Calculated properties

cubic yttrium sesquioxide, vanadium-for-Y substitution, on the Y site with 6 O neighbours at a mean 2.28 Å, net spin 1 μB at charge +3 and 0 μB at charge +2 by HISS (remark: the host also self-traps holes; such values missed their lab check) => vertical photoionisation energy for hole release from charge state +3 2.29 eV
β-gallium sesquioxide, Sr-for-Ga substitution (Sr_Ga), on the Ga site with 6 O neighbours at a mean 2.00 Å, net spin 1 μB at charge 0 and 0 μB at charge -1 by r2SCAN (remark: the same atoms are lower as another defect; the host also self-traps holes; such energies were too low in their lab check) => vertical photoionisation energy for hole release from charge state 0 1.30 eV
monoclinic hafnium(IV) oxide (P21/c), Sn-H pair (Sn_Hf–H_i), net spin 0 μB at charge -1 and 1 μB at charge -2, in a metastable form at charge -1 by DD-r2SCAN (remark: one charge is never the lowest (negative U); the pair isn't bound at some charges; such values missed their lab check) => Franck-Condon photoionization energy for electron release from charge -2 2.62 eV